crystal & case & theory & remark & result \\
\hline
gaseous SiH(OMe)3 & name: trimethoxysilane & binary-encounter-Bethe (BEB) theory on Hartree-Fock orbitals with an ωB97M-V threshold & not checked against measurements & total EI cross section (12 eV) 0.120 Å²; total EI cross section (15 eV) 1.05 Å² \\
gaseous CF2=CH & name: 2,2-difluorovinyl radical & binary-encounter-Bethe (BEB) theory on G0W0 levels//ωB97X-D3(BJ) & not checked against measurements & total EI cross section (12 eV) 0.110 Å²; total EI cross section (15 eV) 0.489 Å²; total EI cross section (20 eV) 1.32 Å²; total EI cross section (30 eV) 3.20 Å²; total EI cross section (50 eV) 5.16 Å²; total EI cross section (70 eV) 5.89 Å² \\
gaseous S2Cl2 & name: disulfur dichloride & binary-encounter-Bethe (BEB) theory on G0W0 levels//ωB97X-D3(BJ) & not checked against measurements & total EI cross section (12 eV) 0.609 Å²; total EI cross section (15 eV) 2.39 Å²; total EI cross section (20 eV) 5.88 Å²; total EI cross section (30 eV) 10.4 Å²; total EI cross section (50 eV) 13.7 Å²; total EI cross section (70 eV) 14.1 Å² \\